With PBEsol+DMFT, we obtain for a Sb atom occupying a Si lattice site in Ba2CuSi2O7 (P-421m) (1 of 8 replaced) a largest paramagnetic-state d-shell local moment at long times of 0.970 μ_B and an instantaneous d-shell moment (maximum over sites) of 0.991 μ_B.